{"formula": "Mo_3 cluster on the clean IrO₂(110) surface", "xc": "r2SCAN+rVV10", "remark": "the thin slab distorts; this method missed its lab check; reactions weren't searched for, so a lower one may exist", "ΔE (surface-bond-breaking vs lowest-energy intact configuration) [eV]": -1.74}
{"formula": "HfO₂(-111) (monoclinic, hydroxylated, terminal OH 2.3/nm², bridging OH 2.3/nm²)", "case": "band of the Hf-O stretch of OH bonded to Hf (mixed with the torsion of OH bonded to Hf; 3 modes per cell) at the reacting site before the step O-H* + HfI4 → O-HfI3* + HI, 1.3 nm² cell", "xc": "r2SCAN+rVV10", "remark": "such values missed their lab check in r2SCAN+rVV10; less sure, as it couples to atoms that were held", "lowest harmonic frequency in the band [cm-1]": 518, "highest harmonic normal-mode frequency within the band [cm-1]": 542, "harmonic frequency ω seen with the IR field perpendicular to the surface plane [cm-1]": 541, "harmonic vibrational frequency (E ∥ surface) [cm-1]": 535}
{"formula": "a-GaZnO (Ga:Zn = 1:1)", "case": "12 O atoms (those within 4 Å of the defect) at an O vacancy (charge +2; the missing O was bonded to 2 Ga and 2 Zn; nearest metals Ga at 1.8 Å, Ga at 2.0 Å, Zn at 2.1 Å, Zn at 2.6 Å and Zn at 3.4 Å)", "xc": "DFT-r2SCAN", "remark": "not checked against measurements; a learned potential made the glass; without the cell's charged background, about 0.2 eV higher per unit of positive charge", "site-averaged initial-state O 1s CLBE shift relative to the same sites without the defect [eV]": 0.34}
{"formula": "cubic In₂O₃ (space group Ia-3) in which Hf replaces 1.56% of the In atoms (4.8×10²⁰ cm⁻³)", "case": "periodic array of neutral dopants, site beside 6 O, at the undoped r2SCAN lattice, site symmetry 2, no spin-orbit coupling", "xc": "LAK on r2SCAN geometries", "remark": "not checked against measurements; another form is close in energy, and other methods may prefer it", "free electrons per dopant": 1}
{"formula": "uncovered (110) face of molybdenum", "case": "band of the C-H stretch of CH3 bonded to C (the lower in wavenumber of 2 such; one mode per cell) at the reacting site after the step ZnEt2 → ZnEt* + Et*, 1.1 nm² cell", "xc": "DFT-PBEsol", "remark": "not checked against measurements; the product may have lower forms", "infrared intensity I⊥ (per cell, field perpendicular to the surface plane) [km/mol]": 2.0}
{"formula": "reaction Ru(cymene)(chd)* → Ru(cyclo[C(CH(CH3)2)CHCHC(CH2)CHCH])(chd)* + H* on Ru(0001) precovered with 7.5 O per nm²", "case": "1.59 nm² cell, chd: 1,3-cyclohexadiene, cymene: p-cymene", "xc": "harmonic transition-state theory on RPBE//rev-vdW-DF2", "remark": "includes a transfer of charge that depends on the cell, and is probably overstated; may be too fast, as any rise to the separated fragments isn't counted", "200 °C forward rate constant, log10(k/s⁻¹)": -1.3, "300 °C forward rate constant, log10(k/s⁻¹)": 1.1, "400 °C forward rate constant, log10(k/s⁻¹)": 2.7}
{"formula": "In-Ga-Zn oxide (amorphous, 1:1:4 metal atomic ratio)", "case": "In atom (bonded to 5 O; 3.97 Å from the defect) at an O vacancy holding one H (charge -1; as H on metal; the missing O was bonded to 1 Ga and 2 Zn; nearest metals Ga at 1.6 Å, Zn at 1.7 Å, Zn at 2.3 Å, Zn at 3.1 Å and Zn at 3.2 Å)", "xc": "DFT-r2SCAN", "remark": "not checked against measurements; a learned potential made the glass; metals trap two of the electrons, and in HSE06 such forms are almost never as stable as charge +1; without the cell's charged background, about 0.2 eV higher per unit of positive charge; with the core hole its sign may differ", "initial-state indium 1s core-electron binding energy minus its mean value in the film without defects [eV]": -0.05, "defect-induced initial-state shift in the In 1s binding energy of the same atom [eV]": 0.02}
{"formula": "amorphous InGaZnO₄ with a surface OH density of 6.9 nm⁻²", "case": "gain peak (mostly the O-H stretch of hydrogen-bonded OH bonded to Ga and In) in the infrared difference spectrum (after less before, reacting groups only, field normal to the surface, 20 cm-1 line width) of the step O-H* + HfCl4 → O-HfCl3* + HCl, 1.2 nm² cell", "xc": "r2SCAN+rVV10", "remark": "such values missed their lab check in r2SCAN+rVV10; one small patch, and a learned potential made the glass; the product may have lower forms", "harmonic wavenumber [cm-1]": 3249}
{"formula": "reaction H2* + I* → HI* + H* on Si-terminated ZrSi2(021) (axes c < a < b)", "xc": "r2SCAN+rVV10//rev-vdW-DF2", "remark": "not checked against measurements", "ΔrE for separately adsorbed species [eV]": 1.05}
{"formula": "3C-GaP", "case": "substitutional O on the P site next to substitutional N on the P site, charge 0, Cs symmetry, local vibrational mode: the 2nd highest of 5", "xc": "DFT-r2SCAN", "isotopic shift in harmonic frequency on replacing the defect's ¹⁴N with ¹⁵N [cm-1]": -14.9}
{"formula": "NH₂ on the fluorinated MgO(111) surface (bridging F, 13.1 per nm²)", "case": "coverage 1.09 per nm², intact", "xc": "r2SCAN+rVV10", "remark": "not checked against measurements", "adsorption energy E_ads (negative = exothermic) [eV]": -0.13}
{"formula": "RhCl(PF₃)₂ + Al → Rh(PF₃)₂ + AlCl reaction with all species adsorbed on Rh(100)", "xc": "harmonic transition-state theory on optB88-vdW//rev-vdW-DF2", "remark": "the same calculation in rev-vdW-DF2 missed its lab check on barriers; a ligand is bound by another atom than usual; the barrier may be far too high, as the path may not begin at the reactant's lowest pose", "log10 of the reverse reaction rate per site in s⁻¹ at unit coverages and 300 °C": 4.9}
{"formula": "quartz (SiO₂)", "sg": "P3₂21", "case": "interstitial H atom next to an O monovacancy, net spin 0 μB at charge +1 and 1 μB at charge 0", "xc": "DFT-HSE06", "remark": "one charge is never the lowest (negative U)", "configuration coordinate displacement ΔQ for the +1/0 transition [amu^½ Å]": 9.31, "max. atomic displacement, +1/0 [Å]": 0.82}
{"formula": "rutile SnO₂", "case": "substitutional Co on the Sn site, charge 0, spin 1/2, about D2h symmetry, nucleus: Sn with 6 O at 2.06 to 2.07 Å, 5.85 Å from the atom with the most spin, mean of 4 alike", "xc": "r2SCAN on HSE06 geometries", "remark": "the isotropic part lacks core polarization", "¹¹⁹Sn isotropic hyperfine parameter [MHz]": -0.95, "anisotropic ¹¹⁹Sn hyperfine coupling constant b (A∥ = a + 2b) [MHz]": -0.11}
{"formula": "simulation model 2 of a non-crystalline SiO₂ layer over non-crystalline InGaZnO₄", "case": "Zn atom (bonded to 4 O at 1.97 to 2.18 Å; 4.5 Å from the defect's centre; 0.9 Å into the amorphous InGaZnO4 from the interface) at an O vacancy with 2 N in place of 2 O beside it (charge +6; 4.0 Å into the amorphous InGaZnO4 from the interface) in a stack", "xc": "PBEsol ΔSCF on HSE06 geometries", "remark": "atoms' shifts narrowly missed their lab check; one small model of the interface; includes a wider rearrangement of the stack; an unsure alignment; atoms move off their sites; the defect has rebonded away from its first site; a final state kept from drawing electrons into an empty level", "Zn 2p core-level shift with respect to the mean binding energy in the interior of a-InGaZnO₄ without the defect [eV]": 1.83, "initial-state contribution to the Zn 2p core-level shift relative to the mean line position inside defect-free amorphous InGaZnO₄ [eV]": 1.58, "Zn 2p final-state shift, referenced to the mean peak position in the interior of the pristine amorphous InGaZnO₄ [eV]": 0.25}
{"formula": "fluorinated m-HfO₂(-111) with 18.3 F/nm²", "case": "reaction Hf* + 4 F* + 4 Hhfac(g) → Hf vacancy + Hf(hfac)4(g) + 4 HF(g) at a top Hf atom (originally bonded to 6 F; already out on the surface, 6.3 Å from its lattice site), in a rebuilt form of the surface, 1.31 nm² cell", "xc": "r2SCAN+rVV10", "remark": "this method missed its lab check on which materials etch; the surface has many rebuilt forms, and lower ones may exist; the surface is metastable, as it has a lower form", "net reaction energy per atom removed [eV]": 1.87}
{"formula": "In-Ga-Zn oxide (amorphous, 1:2:1 metal atomic ratio)", "case": "metal with a share of the trapped electrons at an O vacancy (charge 0)", "xc": "r2SCAN ΔSCF", "remark": "not checked against measurements; a learned potential made the glass; some sites include a lasting rearrangement of the glass", "Ga 2p BE shift vs. the defect-free film's Ga mean (average of 38 Ga sites) [eV]": -0.32, "minimum Ga 2p core-level shift (CLS) across 38 Ga sites, referenced to the mean Ga binding energy in the defect-free film [eV]": -0.78, "Ga 2p BE shift vs. the defect-free film's Ga mean (highest of 38 sites occupied by Ga) [eV]": 0.11, "Ga 2p XPS BE shift variability between sites where the probed atom is Ga (1 SD, n = 38) [eV]": 0.23, "mean Ga 2p binding energy of the 35 sites bound to 3 O minus that of all Ga atoms in the defect-free film [eV]": -0.32, "mean Ga 2p binding energy of the 3 sites bound to 4 O minus that of all Ga atoms in the defect-free film [eV]": -0.34}
{"formula": "S occupying an interstitial site under the (131) surface of TiSi₂ in the C54 structure with mixed Si/Ti termination", "case": "axes a < b < c, 1.4 S atoms/nm², most stable site 2.15 to 4.3 Å deep", "xc": "rev-vdW-DF2", "remark": "a host atom moved far off its site; metastable, as a structure with a displaced host atom lies over 1 eV lower", "smallest of the three sulfur vibration frequencies in the rigid-lattice approximation [cm-1]": 135, "vibrational wavenumber of S in the frozen host (intermediate mode of three) [cm-1]": 173, "highest of three vibrational eigenfrequencies with only the S atom free to move [cm-1]": 475}
{"formula": "In-Ga-Zn oxide (amorphous, 1:4:1 metal atomic ratio)", "case": "O atom (bonded to 3 Ga; 2.90 Å from the defect) at interstitial H (charge -1; as a hydroxyl; nearest metals Ga at 2.5 Å, Zn at 2.5 Å, Ga at 2.5 Å, Ga at 2.5 Å and Ga at 2.7 Å)", "xc": "LAK on r2SCAN geometries", "remark": "such values missed their lab check; a learned potential made the glass; metals trap two of the electrons, and in HSE06 such forms are almost never as stable as charge +1; includes a lasting rearrangement of the glass", "¹⁷O NMR quadrupolar coupling parameter C_Q [MHz]": -3.49}
{"formula": "a-GaZnO (Ga:Zn = 1:5)", "case": "Zn atom (bonded to 4 O; 3.22 Å from the defect) at an O vacancy (charge 0; the missing O was bonded to 1 Ga and 2 Zn; nearest metals Zn at 1.6 Å, Zn at 1.6 Å, Ga at 2.4 Å, Zn at 2.7 Å and Zn at 2.8 Å)", "xc": "DFT-r2SCAN", "remark": "such values missed their lab check; a learned potential made the glass; the sign means little, as η is near 1", "C_Q (e²qQ/h) of ⁶⁷Zn [MHz]": 8.7, "quadrupolar asymmetry parameter ηQ": 0.92}
{"formula": "decomposition of adsorbed Al(CH₃)₂F to adsorbed Al(CH₃)F and adsorbed CH₃ on the Pt(111) surface", "xc": "r2SCAN+rVV10//rev-vdW-DF2", "remark": "the same calculation in rev-vdW-DF2 missed its lab check; a bond is so stretched that an adsorbate may be little more than its pieces; further bonds break past the saddle", "reaction barrier measured from the adsorbed reactant [eV]": 0.09}
{"formula": "(100) germanium substrate, originally bare with buckled dimers in a p(2×2) pattern, that has taken up 4.7 × 10¹⁴ HF/cm²", "case": "recoil ejection of F from the surface, kick along the outward normal to the F atom, which has 1 F-Ge bond to the surface and is outermost, 1.28 nm² cell at 0 K, one trajectory after a recoil of 5.554 eV", "xc": "r2SCAN molecular dynamics", "normal component of the F kinetic energy after 7.55 fs [eV]": 4.09, "normal component of the F kinetic energy after 16.39 fs [eV]": 2.61, "normal component of the F kinetic energy after 26.89 fs [eV]": 1.71, "normal component of the F kinetic energy after 40.39 fs [eV]": 1.23, "normal component of the F kinetic energy after 55.39 fs [eV]": 0.99}
{"formula": "clean (100) facet of the cubic polymorph of TaN (distorted structure)", "case": "C atom (bonded to 3 H and Al) of intact adsorbed AlMe2(OiPr), coverage 0.65 per nm²", "xc": "r2SCAN on r2SCAN+rVV10 geometries", "remark": "the thin slab distorts; the surface is metastable, as it has a lower form", "ground-state QTAIM charge of C [e]": -0.63}
{"formula": "bixbyite In₂O₃", "case": "substitutional F on the O site next to substitutional C on the O site, charge +1, C1 symmetry, local vibrational mode: the 2nd highest of 3", "xc": "PBEsol at r2SCAN's lattice", "remark": "its lab check passed, but had no case like this; may lie within the host's longitudinal optical band", "harmonic wavenumber [cm-1]": 656}
{"formula": "Ir(111)-(2×2)-O (θ = 1/4, fcc sites)", "case": "Ti atom (bonded to 4 I, and to O and 2 Ir of the surface) of intact adsorbed TiI4, coverage 0.98 per nm²", "xc": "PBEsol ΔSCF on r2SCAN+rVV10 geometries", "remark": "not checked against measurements; at best metastable, as a reacted form is lower; a bond of the surface opens; less sure for a transition metal in a compound", "core-level Ti 2p3/2 binding-energy shift (relative to Ti bonded to 4 I in gaseous titanium tetraiodide, after adding the adsorbate-free surface's work function) [eV]": -2.40}
{"formula": "a-InGaO (In:Ga = 1:1)", "case": "In atom (bonded to 6 O; 3.35 Å from the defect) at interstitial H (charge -1; as a hydroxyl; nearest metals Ga at 2.3 Å, Ga at 2.6 Å, In at 2.6 Å, Ga at 2.6 Å and In at 2.7 Å)", "xc": "DFT-r2SCAN", "remark": "such values missed their lab check, which had only other elements; a learned potential made the glass; metals trap two of the electrons, and in HSE06 such forms are almost never as stable as charge +1; includes a lasting rearrangement of the glass", "indium-115 quadrupolar coupling C_Q [MHz]": -126, "quadrupolar asymmetry parameter ηQ": 0.78}
{"formula": "fluorite CaF₂", "case": "vacancy-assisted diffusion of substitutional Na on Ca sites, path: the lowest for long-range travel, charge -3", "xc": "DFT-PBEsol", "remark": "the pair may not be bound; not checked against measurements", "activation barrier for hopping [eV]": 1.87, "migration volume (positive if pressure raises the barrier) [Å³]": 10.5, "rate of change of the diffusion barrier with equibiaxial tensile strain in the (001) plane, lowest value over orientations [meV/%]": -155, "strain derivative of the migration barrier for biaxial strain in the (001) plane (tensile positive), maximum over orientations [meV/%]": -4, "minimum strain derivative of the migration barrier over orientations, uniaxial stress along [110] (tensile strain positive) [meV/%]": -56, "highest change in migration barrier per unit tensile strain over all orientations, uniaxial stress along [110] [meV/%]": 54}
{"formula": "Si₂N₂O", "sg": "Cmc2₁", "case": "substitutional B on the Si site next to substitutional B on the Si site, in its lowest form at each charge", "xc": "DD-r2SCAN", "remark": "the supercell may bias an open shell's anisotropy; not checked against measurements", "slope of defect formation energy vs. (001) biaxial tensile strain, charge state -1, Fermi level at VBM [meV/%]": 266, "∂E_form/∂ε for [100] uniaxial loading with free lateral relaxation, tensile strain positive, charge -1, Fermi energy at the VBM [meV/%]": 96}
{"formula": "Si on Hf's site near the interface of monoclinic HfO2(001) on amorphous SiO2", "case": "1.3 Å into the monoclinic HfO2 from interface 1, at a site bonded to 7 O", "xc": "DFT-r2SCAN", "remark": "one site in one model; a metastable level in HSE06; the same calculation in HSE06 missed its lab check", "height of the +1/0 charge-state transition level above the valence band maximum of monoclinic HfO₂ [eV]": 0.38, "height of the -1/-2 charge-state transition level above the valence band maximum of monoclinic HfO₂ [eV]": 4.08}
{"formula": "bare GaAs(110)", "case": "etch step *GaBr + HBr(g) → *GaBr-Br + H (on 1 As), where Br is shared with Ga (HBr splitting its H-Br bond; once the site has reacted with 1 HBr), 1.35 nm² cell", "xc": "RPBE//r2SCAN+rVV10", "remark": "not checked against measurements; a barrierless path may exist; a higher saddle may lie on the way; the molecule first splits at other atoms; the saddle covers only a later part of the step; the saddle covers only part of the step", "reverse barrier [eV]": 0.16}
{"formula": "interstitial B at the coincidence interface of IrAl(110) with Ta-terminated WC-type TaN(0001)", "case": "one solute atom per 1.14 nm², matched at 9:16 surface cells, rotated by 5.9°, TaN strained by -0.4% and -4.2%", "xc": "DFT-r2SCAN", "remark": "not checked against measurements; an idealized interface, with no sites tried inside the TaN; the host has moments that may be an artifact; the conductor would break within itself first", "E_seg^FS, interstitial solute from bulk IrAl to the TaN fracture surface (negative = bound) [eV]": -4.21}
{"formula": "BN", "sg": "F-43m", "case": "Mg on B's site next to Mg on B's site, charge 0, spin 1, about C2v symmetry, nucleus: N with 2 B at 1.46 to 1.47 Å and 2 Mg at 1.86 Å, with the most spin", "xc": "DD-PBE0 on HSE06 geometries", "remark": "probably depends on the cell's size", "isotropic hyperfine parameter A_iso of ¹⁴N [MHz]": 8.39, "¹⁴N anisotropic hyperfine constant b (A∥ = a + 2b) [MHz]": 13.9, "atomic spin population (Voronoi partitioning) [electrons]": 0.528}